We ran DFT-PBE on tetragonal Cs2ZrF4Br2 (P4/mmm) (+2% strain along [001], no Poisson relaxation) and found that its mean distance to the nearest neighbour is 2.630 Å, its shortest distance from Zr to its first shell of neighbours is 1.983 Å and its longest distance from Zr to its first shell of neighbours is 1.983 Å.
When orthorhombic SiGeO4 (Cmmm) (same cell size and shape as SiSnO4) is calculated with DFT-PBEsol, the mean distance to the nearest neighbour is 1.893 Å and the mean distance from the Ge site to its 6 nearest neighbours is 1.976 Å.